DFT results

AM05 gives Zr$_4$AlIn (Amm2) (remark: doubtful: it includes the strain energy of another functional's geometry) an energy of mixing ΔE$_{mix}$ (reference states: Zr$_2$In and Zr$_2$Al, both in space group P63/mmc) of 9.308 meV per atom.